Calculated properties

At the PBEsol level, the band of the antisymmetric N-H stretch of NH2 bonded to Si (2 modes per cell) on NH2/OH/NH-terminated amorphous Si2N2O (1.7, 3.4 and 3.4 groups/nm², respectively) (in-plane cell area of 1.2 nm²) (remark: one small patch, and a learned potential made the glass) shows a mean length of the stretching bonds of 1.021 Å.
According to r2SCAN-D4//ωB97X-D3(BJ), the gas-phase dissociative electron attachment e⁻ + Nb(NtBu) → Nb + NtBu⁻ (remark: not checked against measurements) has a thermochemical threshold energy at 0 K of 4.80 eV.
According to rev-vdW-DF2, a single Ru adatom on Si(100)-(2×1), with one OH and one H on each dimer, and every OH on the same side of the row (including any reaction with the surface) (remark: the same calculation in r2SCAN+rVV10 missed its lab check; an atom lies within the surface; it reacts with the surface, and a lower structure may well be missing) has a binding energy against the free atom (positive if bound) of 5.44 eV.
At the LAK on r2SCAN geometries level, an In atom (neighbours O at 2.06, 2.09, 2.14, 2.21 and 2.35 Å; nearest metal Ga at 2.92 Å; 2.71 Å from the defect) at an O vacancy (charge +1; the missing O was bonded to 3 In and 1 Zn; nearest metals In at 2.1 Å, In at 2.3 Å, Zn at 2.6 Å, In at 2.7 Å and Zn at 2.9 Å) in a-InGaZnO (In:Ga:Zn = 3:1:1) (remark: not checked against measurements; a learned potential made the glass; it may ionize in a larger cell; the isotropic part lacks core polarization; this form is never the stable one in HSE06) shows an isotropic ¹¹⁵In hyperfine coupling of 192 MHz, a principal ¹¹⁵In hyperfine value (smallest in size) of 190 MHz, a principal ¹¹⁵In hyperfine value (middle in size) of 191 MHz and a principal ¹¹⁵In hyperfine value (largest in size) of 197 MHz.
At the r2SCAN ΔSCF on r2SCAN+rVV10 geometries level, a surface Rh atom (bonded to 2 H and 9 Rh; 0.1 Å above the adsorbate-free surface's top heavy atom; one of 6 alike) beside reacted trisilylamine (split into H3NSi3 (on Rh) and 6 × H (on Rh)) on uncovered (111) face of rhodium (adsorbed at a surface density of 1.01 × 10¹⁴ per cm²) (remark: its lab check passed, but had no case like this; other products may be lower) shows a core-level Rh 3d5/2 binding energy (from the Fermi level, calibrated to one measured line) of 306.83 eV, a core-level Rh 3d5/2 binding-energy shift (relative to the substrate's own line) of -0.39 eV, an initial-state part of the Rh 3d5/2 shift (relative to the substrate's own line) of -0.46 eV and a final-state (screening) part of the Rh 3d5/2 shift (relative to the substrate's own line) of 0.07 eV.
According to B2GP-PLYP-D3(BJ)//ωB97X-D3(BJ), the gas-phase dissociative electron attachment e⁻ + SiMe2(iBu) → SiMe(iBu) + CH3⁻ (remark: not checked against measurements) has a thermochemical threshold energy at 0 K of 2.72 eV.
According to transition-state theory on optB88-vdW//r2SCAN+rVV10, the reaction MoO2Br2 → MoO2Br* + Br* on amorphous MoO3, OH coverage 4.1 nm⁻² (native MoOx model) (in-plane cell area 1.46 nm², pressure of the gas 10 Pa) (remark: r2SCAN+rVV10 missed its lab check on sticking probabilities; from a constrained structure, not a true saddle; one patch of a glass that a learned potential made; the product can fall back, so it assumes a further step that takes 1 s; with estimated vibrations) has a log10 of the net rate per site in s⁻¹, ignoring competing reactions (150 °C) of -7.2, a log10 of the net rate per site in s⁻¹, ignoring competing reactions (250 °C) of -8.6, a log10 of the net rate per site in s⁻¹, ignoring competing reactions (350 °C) of -9.4 and a log10 of the net rate per site in s⁻¹, ignoring competing reactions (450 °C) of -10.1.
According to transition-state theory on r2SCAN+rVV10, one Ar atom in a-Al3O3N (within a ring of 6 Al, 2 N and 4 O at a single cell's bottleneck, centred 0.66 Å from the nearest atom of the undeformed glass, tightest contact 2.27 Å between Ar and Al) (remark: not checked against measurements; a learned potential made the glass; bonds of the glass change; uncertain by an order of magnitude or more; a real film may be far more permeable) has a log10 of the permeability in mol/(m s Pa) (that cell's, dilute gas, 25 °C) of -108.7, a log10 of the permeability in mol/(m s Pa) (that cell's, dilute gas, 200 °C) of -73.6 and a log10 of the permeability in mol/(m s Pa) (that cell's, dilute gas, 400 °C) of -55.8.
According to LAK on r2SCAN geometries, a Ga atom (neighbours O at 1.80, 1.81 and 1.86 Å; H at 1.67 Å; nearest metal Zn at 3.05 Å; 1.67 Å from the defect) at an O vacancy holding two H (charge +2; as one H on metal and a hydroxyl; the missing O was bonded to 2 In, 1 Ga and 1 Zn; nearest metals Ga at 1.9 Å, Zn at 2.1 Å, In at 2.3 Å, In at 2.5 Å and Zn at 3.3 Å) in amorphous InGaZnO4 (cooled at 3 K/ps) (remark: such values missed their lab check; a learned potential made the glass; the sign means little, as η is near 1) has a quadrupole coupling C_Q of ⁷¹Ga of 14.2 MHz and a field-gradient asymmetry η of 0.94.
According to ωB97M-V/SMD//B3LYP-D4, ZrO2 etching by aqueous HF2⁻ plus NH4⁺ (cluster Zr(OH)3-OZr(OH)3, Zr-O bond broken) (1 M pre-complexed etchant, +3 explicit H2O, new metal-ligand bond forms first) (remark: this method missed its lab check; includes the metal's uptake of water; the metal may hold too few waters; forms with a further bridge, which can be much lower, were left out) has a Gibbs energy of the product complex relative to the separated reactants (25 °C) of -100.9 kJ/mol.
According to transition-state theory on HSE06-D3(BJ)//r2SCAN+rVV10, the reaction O-H* + MoO2(acac)2 → O-MoO2(acac)* + Hacac (MoO2(acac)2 = bis(acetylacetonato)dioxomolybdenum) on a-TiO2 with an OH site density of 4.1 sites/nm² (in-plane cell area 1.46 nm², pressure of the gas 10 Pa) (remark: r2SCAN+rVV10 missed its lab check on sticking probabilities; a lower path may exist; a lower, reacted state exists; one patch of a glass that a learned potential made; the saddle may be that of another motion; with estimated vibrations) has a Arrhenius activation energy of the reaction from the adsorbed state (250 °C) of 0.85 eV, a log10 of the rate constant of the reaction from the adsorbed state in s⁻¹ (250 °C) of 4.7, a log10 of the reverse rate constant in s⁻¹ (250 °C) of 5.8 and a log10 of the reaction probability per collision (250 °C) of 0.0.
According to transition-state theory on HSE06-D3(BJ)//r2SCAN+rVV10, tris(acetylacetonato)ruthenium adsorbed on amorphous Si3N4, surface groups: 4.3 NH2/nm² + 4.3 NH/nm² (A = 2.33 nm² per cell) (remark: not checked against measurements; one patch of a glass that a learned potential made; the slab has a lower form) has a Arrhenius activation energy of molecular desorption (250 °C) of 1.21 eV, a log10 of the rate constant of molecular desorption in s⁻¹ (150 °C) of 5.9, a log10 of the rate constant of molecular desorption in s⁻¹ (250 °C) of 8.7, a log10 of the rate constant of molecular desorption in s⁻¹ (350 °C) of 10.5 and a log10 of the rate constant of molecular desorption in s⁻¹ (450 °C) of 11.9.
At the HSE06 level, P21/c-phase HfO2 with 6.25% of cation sites Al, 6.25% of cation sites Sc and 3.12% of O sites vacant to compensate charge (fully relaxed, single Hf28Al2Sc2O62 SQS) shows a mean static permittivity (at fixed strain) of 17.6, a lowest principal static permittivity (at fixed strain) of 15.1, a middle principal static permittivity (at fixed strain) of 17.8 and a highest principal static permittivity (at fixed strain) of 19.8.
At the HSE06 level, the lithium–vacancy complex (LiGa–VO) in β-Ga2O3 (most favourable atomic arrangement for each defect charge) (remark: not checked against measurements) shows a relaxation volume (charge +1, Fermi level at the valence band top) of 3.2 Å³ and a relaxation volume (charge +1, Fermi level at the conduction band bottom) of 10.7 Å³.
At the r2SCAN level, an O atom (bonded to 2 Ga and 1 Zn; 2.76 Å from the defect) at interstitial H (charge -1; as H on metal; nearest metals Zn at 1.7 Å, Zn at 1.7 Å, Zn at 2.6 Å, Ga at 2.6 Å and Zn at 3.4 Å) in gallium zinc oxide (amorphous, 1 Ga per 2 Zn) (remark: such values missed their lab check; a learned potential made the glass; usually not the lowest form at this charge) shows a quadrupole coupling C_Q of ¹⁷O of 5.74 MHz and a field-gradient asymmetry η of 0.56.
According to HSE06, interstitial H near the interface of HfO2 on In-terminated InP(001) (1.5 Å into the InP from interface 2, the lower cation-terminated (001) face of InP against HfO2, bonded to 1 P at charge +1, bonded to 1 P at charge -1) (remark: one site in one model) has a net spin moment (charge state +1) of 0.00 μB, a length of the H atom's shortest bond, to P (charge state +1) of 1.406 Å and an intrinsic atomic orbital (IAO) charge of the H atom (charge state +1) of 0.01 e.